DFT results

monoclinic AlBSbAs (space group No. 6) by DFT-PBEsol => E_mix (ref. B2SbAs and Al2SbAs, both R3m) 194.4 meV atom⁻¹